Computed values

Task: estimate the DFT-LDA result for Ag<sub>3</sub>BiSe<sub>4</sub> (C2/m).
Answer: density of states within about 0.2 eV of the Fermi level 0.382 states/eV per atom